compound; functional; remark; n-type Schottky barrier [eV]; p-type Schottky barrier [eV]
cubic MgAu (110) contact on rhombohedral AlF3 (01-12); r²SCAN+rVV10 with HSE06 band edges; this method failed a lab check: a barrier's change between two metals on one substrate; 2.95; 7.80
TaNi3 on c-BN(001); r²SCAN with HSE06 band edges; this method failed its lab check; 3.63; 2.15
cubic Laves phase YNi2 (100) contact on tetragonal Na2HgO2 (001); r²SCAN+rVV10 with HSE06 band edges; this method failed a lab check: a barrier's change between two metals on one substrate; 0.14; 2.65
Fm-3m PtSn2(111) on P-4m2 InGaP2(100) [zincblende (110)]; r²SCAN+rVV10 with HSE06 band edges; this method failed a lab check: a barrier's change between two metals on one substrate; 1.10; 0.68
cubic Nb3Ge (110) contact on 1:2 ordered perovskite Ba3MgNb2O9 (11-20); r²SCAN+rVV10 with HSE06 band edges; this method failed a lab check: a barrier's change between two metals on one substrate; 0.15; 4.11
tetragonal MoB (001) contact on zircon-type ZrSiO4 (110); r²SCAN+rVV10 with HSE06 band edges; this method failed a lab check: a barrier's change between two metals on one substrate; 1.88; 4.61
Pnma Ni3B(010) on F-43m BN(111)B; r²SCAN+rVV10 with HSE06 band edges; this method failed a lab check: a barrier's change between two metals on one substrate; 4.58; 1.21
orthorhombic Ni2Si (100) contact on orthorhombic GeAsSe (001); r²SCAN+rVV10 with HSE06 band edges; this method failed a lab check: a barrier's change between two metals on one substrate; 0.73; 1.55